DFT results

DFT-PBEsol gives tetragonal Rh$_{2}$CuSn (P4/mmm) a bulk elastic modulus of 201 GPa.
DFT-HSE06 predicts that tetragonal Zn$_{3}$Sc$_{2}$Os (P4/mmm) (on the lattice of Mg3Sc2Os) (remark: without LO-TO splitting) has an ω$_{max}$(Γ) of 282 cm-1.
PET-OMat-S (machine-learned potential) gives hexagonal LaCd$_{3}$Al$_{2}$ (P6/mmm) a bulk elastic modulus of 56 GPa.
PET-MAD-S 1.6 (machine-learned potential) gives hexagonal Hf$_{4}$InPC$_{2}$ (P$\bar{6}$m2) (remark: without LO-TO splitting) an ω$_{max}$(Γ) of 550 cm-1.